| Compound | Space group | Method | Result |
|---|---|---|---|
| Ta2Rh2In | I4/mmm | DFT (PBEsol) | elastic stiffness coefficient c33 181.3 GPa; elastic stiffness coefficient c44 72.94 GPa; Hill-averaged Poisson ratio 0.395 |
| ScHf2N3 | P-3m1 | DFT (PBEsol) | elastic stiffness coefficient c33 464.2 GPa; elastic stiffness coefficient c44 196.0 GPa; Hill-averaged Poisson ratio 0.218; polycrystalline longitudinal sound velocity 6.753 km s⁻¹; speed of sound (shear waves, polycrystal) 4.056 km s⁻¹; ΘD (elastic) 595.2 K |
| Ga13C2 | R-3m | DFT (PBEsol) | elastic stiffness coefficient c33 135.2 GPa; elastic stiffness coefficient c44 29.94 GPa; Hill-averaged Poisson ratio 0.312; polycrystalline longitudinal sound velocity 4.639 km s⁻¹; speed of sound (shear waves, polycrystal) 2.426 km s⁻¹; ΘD (elastic) 301.1 K |
| ordered ScSe0.8S0.2 | I4/m | DFT (PBEsol) | elastic stiffness coefficient c33 227.1 GPa; elastic stiffness coefficient c44 30.81 GPa; Hill-averaged Poisson ratio 0.281; polycrystalline longitudinal sound velocity 5.551 km s⁻¹; speed of sound (shear waves, polycrystal) 3.061 km s⁻¹; ΘD (elastic) 379.6 K |
| PdPt2NiGe2 | P3m1 | DFT (PBEsol) | elastic stiffness coefficient c33 181.9 GPa; elastic stiffness coefficient c44 63.23 GPa; Hill-averaged Poisson ratio 0.362; polycrystalline longitudinal sound velocity 4.306 km s⁻¹; speed of sound (shear waves, polycrystal) 2.004 km s⁻¹; ΘD (elastic) 274.1 K |
| Ti2Co3Ir3 | R-3m | SOGGA | elastic stiffness coefficient c33 558.0 GPa; elastic stiffness coefficient c44 127.8 GPa; Hill-averaged Poisson ratio 0.274; polycrystalline longitudinal sound velocity 5.941 km s⁻¹; speed of sound (shear waves, polycrystal) 3.314 km s⁻¹; ΘD (elastic) 471.5 K |
| Rh4PtAl5 | P4/mmm | DFT (PBEsol) | elastic stiffness coefficient c33 264.1 GPa; elastic stiffness coefficient c44 109.3 GPa; Hill-averaged Poisson ratio 0.317; polycrystalline longitudinal sound velocity 5.956 km s⁻¹; speed of sound (shear waves, polycrystal) 3.083 km s⁻¹; ΘD (elastic) 432.8 K |
| Ta5Mo3 | P4/mmm | DFT (PBEsol) | elastic stiffness coefficient c33 360.9 GPa; elastic stiffness coefficient c44 43.94 GPa; Hill-averaged Poisson ratio 0.372; polycrystalline longitudinal sound velocity 4.651 km s⁻¹; speed of sound (shear waves, polycrystal) 2.098 km s⁻¹; ΘD (elastic) 276.1 K |
| TlHgInBr6 | P312 | DFT (r2SCAN) | elastic stiffness coefficient c33 15.19 GPa; elastic stiffness coefficient c44 6.79 GPa; Hill-averaged Poisson ratio 0.375; polycrystalline longitudinal sound velocity 2.125 km s⁻¹; speed of sound (shear waves, polycrystal) 0.951 km s⁻¹; ΘD (elastic) 97.30 K |
| Ru4RhNi | P3m1 | DFT (PBEsol) | elastic stiffness coefficient c33 568.7 GPa; elastic stiffness coefficient c44 130.1 GPa; Hill-averaged Poisson ratio 0.281; polycrystalline longitudinal sound velocity 6.611 km s⁻¹; speed of sound (shear waves, polycrystal) 3.646 km s⁻¹; ΘD (elastic) 515.0 K |
| Na2TaVSe4 | P-6m2 | DFT (PBEsol) | elastic stiffness coefficient c33 117.5 GPa; elastic stiffness coefficient c44 36.79 GPa; Hill-averaged Poisson ratio 0.235; polycrystalline longitudinal sound velocity 4.432 km s⁻¹; speed of sound (shear waves, polycrystal) 2.608 km s⁻¹; ΘD (elastic) 321.5 K |
| Ti6Bi2P | P-62m | DFT (PBEsol) | elastic stiffness coefficient c33 146.6 GPa; elastic stiffness coefficient c44 66.75 GPa; Hill-averaged Poisson ratio 0.320; polycrystalline longitudinal sound velocity 4.880 km s⁻¹; speed of sound (shear waves, polycrystal) 2.508 km s⁻¹; ΘD (elastic) 320.9 K |
| Lu3Ru2Ni | P4/mmm | DFT (PBEsol) | elastic stiffness coefficient c33 218.1 GPa; elastic stiffness coefficient c44 49.16 GPa; Hill-averaged Poisson ratio 0.301; polycrystalline longitudinal sound velocity 4.074 km s⁻¹; speed of sound (shear waves, polycrystal) 2.175 km s⁻¹; ΘD (elastic) 278.4 K |
| W2RuNi2Si4 | P3m1 | DFT (PBEsol) | elastic stiffness coefficient c33 293.8 GPa; elastic stiffness coefficient c44 74.34 GPa; Hill-averaged Poisson ratio 0.340; polycrystalline longitudinal sound velocity 5.738 km s⁻¹; speed of sound (shear waves, polycrystal) 2.826 km s⁻¹; ΘD (elastic) 386.6 K |
| Mg4PdAu2 | R-3m | DFT (PBEsol) | elastic stiffness coefficient c33 125.3 GPa; elastic stiffness coefficient c44 35.29 GPa; Hill-averaged Poisson ratio 0.306; polycrystalline longitudinal sound velocity 4.023 km s⁻¹; speed of sound (shear waves, polycrystal) 2.127 km s⁻¹; ΘD (elastic) 268.2 K |
| PdAu3In3Sn3 | P3m1 | DFT (PBEsol) | elastic stiffness coefficient c33 149.7 GPa; elastic stiffness coefficient c44 25.97 GPa; Hill-averaged Poisson ratio 0.373; polycrystalline longitudinal sound velocity 3.349 km s⁻¹; speed of sound (shear waves, polycrystal) 1.506 km s⁻¹; ΘD (elastic) 179.1 K |